r2SCAN+U gives Cs$_{2}$F$_{6}$KW (R-3m) a magnetization M of 0.30 μB per atom.
r2SCAN predicts that Cr$_{3}$S$_{8}$TlV$_{2}$ (Cm) has a magnetization M of 0.00 μB per atom.
r2SCAN+U predicts that SrLa2Fe3O9 (P21/c) has a magnetization M of 0.27 μB per atom.
r2SCAN gives Ga$_{4}$Sc$_{3}$ (Immm) a magnetization M of 0.00 μB per atom.
r2SCAN gives As$_{4}$Ni$_{4}$V$_{3}$ (Pm) a magnetization M of 0.14 μB per atom.
r2SCAN+U gives Pu2SeF4 (R-3m) a magnetization M of 0.00 μB per atom.
r2SCAN gives TiNiPd6 (P4/mmm) a magnetization M of 0.00 μB per atom.
r2SCAN predicts that BaSr6Ca3 (P-1) has a magnetization M of 0.04 μB per atom.
r2SCAN predicts that FeGe$_{3}$Y (I4mm) has a magnetization M of 0.11 μB per atom.
r2SCAN gives HfMn$_{2}$Nb (P4/mmm) a magnetization M of 0.00 μB per atom.
r2SCAN+U predicts that CoO$_{4}$P (Cmcm) has a magnetization M of 0.00 μB per atom.
r2SCAN+rVV10 gives Ag5Br8 (C2/m) a magnetization M of 0.00 μB per atom.